crystal; symmetry; case; theory; defect formation energy [eV]
S7SeSn3Ta; #156; point defect Se_Sn[0] (site 3 of 3), 36-atom cell, from the pure elements; rVV10; 1.97